First-principles data

At the transition-state theory on rev-vdW-DF2//r2SCAN+rVV10 level, the reaction [C6H4N3]* + HfCl4 → Cl* + [C6H4N3]HfCl3 at a full inhibitor layer of benzotriazole (bound by benzotriazole + OH* → C6H4N3* + H2O; 2.1 per nm²), less one molecule per cell, on a-SiO$_{2}$ with an OH site density of 4.1 sites/nm² (1.45 nm² cell, gas at 10 Pa) (remark: not checked against measurements; an unconfirmed saddle; one patch of a glass that a learned potential made; the reference layer relaxed to a lower form; the slab has a lower form; with estimated vibrations) shows a log₁₀ of the net reaction rate per surface site (s⁻¹) at 150 °C, side reactions ignored of -7.2, a log₁₀ of the net reaction rate per surface site (s⁻¹) at 250 °C, side reactions ignored of -5.3 and a log₁₀ of the net reaction rate per surface site (s⁻¹) at 350 °C, side reactions ignored of -4.5.